With HSE06, we obtain for InAl4N2P3 (R3m) (+2% biaxial strain in the (0001) plane) a cell parameter a of 3.714 Å, a cell parameter along the c axis of 44.34 Å, a density ρ of 3.232 g/cm3, a mean nearest-neighbour distance of 2.122 Å, a d_min(P–first shell) of 2.313 Å and a maximum distance from P to its first-shell neighbors of 2.535 Å.
Calculations on orthorhombic TiAl3Cu12 (Fmm2) (-1% [100] uniaxial strain) with r2SCAN yield a cell parameter a of 8.348 Å, a unit cell dimension b of 10.24 Å, a cell parameter along the c axis of 9.079 Å, a density ρ of 7.627 g/cm3, a mean nearest-neighbour distance of 2.521 Å and a d_min(Cu–first shell) of 2.511 Å.
With r2SCAN, we obtain for Y6As5S (C2/m) (+3% biaxial strain in the (001) plane) a cell parameter a of 7.289 Å, a unit cell dimension b of 12.62 Å, a cell parameter along the c axis of 6.964 Å, a density ρ of 5.199 g/cm3, a mean nearest-neighbour distance of 2.920 Å and a d_min(Y–first shell) of 2.911 Å.
With HSE06, we obtain for BaMoS4 (I41/a) (+0.8% biaxial strain in the (001) plane) a cell parameter a of 6.508 Å, a cell parameter along the c axis of 16.34 Å, a density ρ of 3.470 g/cm3, a mean nearest-neighbour distance of 2.356 Å, a d_min(S–first shell) of 2.175 Å and a maximum distance from S to its first-shell neighbors of 2.175 Å.